Calculated properties

In2MoS2 (P3m1) | r2SCAN+rVV10, from the Fermi surface | mean plasma frequency: 5.29 eV
LiCaP (Pnma) | r2SCAN | electronic permittivity by r2SCAN: 7.30